With PBEsol ΔSCF on r²SCAN+rVV10 geometries, we obtain for a C atom (in C9H17HfN2; bonded to 3 H and N; one of 4 alike) of reacted HfCp(NMe2)3 (split into C9H17FHfN2 (with F from the slab, with no bond to the surface) and C2H6N (on Si)) on Si(100)-(2×1), with one F on each dimer atom (coverage 0.85 per nm²) (remark: its lab check passed, but had no case like this; other products may be lower) a core-level C 1s binding energy (from the vacuum level of the adsorbate-free surface, calibrated to one measured line) of 291.17 eV. Calculations on a C atom (in C8H24N4Ta; bonded to 3 H and N; one of 8 alike) of the adsorbed product of the step O-H* + Ta(NMe2)5 → O-Ta(NMe2)4* + HNMe2 on hydroxylated hexagonal La2O3(0001), with 10.0 OH per nm² (coverage 0.83 per nm²) with PBEsol ΔSCF on r²SCAN+rVV10 geometries (remark: its lab check passed, but had no case like this; one of several forms of this termination; the surface is metastable, as it has a lower form; the product may have lower forms; a little less sure, as it converged slowly) yield a core-level C 1s binding energy (from the vacuum level of the adsorbate-free surface, calibrated to one measured line) of 289.29 eV. With PBEsol ΔSCF on r²SCAN+rVV10 geometries, we obtain for a C atom (bonded to 2 H, O and C; C-O 1.41 Å, C-C 1.51 Å; one of 2 alike) of intact adsorbed Si(OEt)4 on bare (0001) β-Si₃N₄ (adsorption density 0.67 nm⁻²) (remark: its lab check passed, but had no case like this; the surface is metastable, as it has a lower form; partly dissociated, with a bond stretched by over 18%) a core-level C 1s binding energy (from the vacuum level of the adsorbate-free surface, calibrated to one measured line) of 292.44 eV. Calculations on a C atom (bonded to 3 H and C) of intact adsorbed EtOH on bare, unpassivated amorphous Al₂O₃ (adsorption density 0.90 nm⁻²) with HSE06 ΔSCF on r²SCAN+rVV10 geometries (remark: one small patch, and a learned potential made the glass; at best metastable, as a reacted form is lower) yield a core-level C 1s binding energy (from the vacuum level of the adsorbate-free surface, calibrated to one measured line) of 291.26 eV.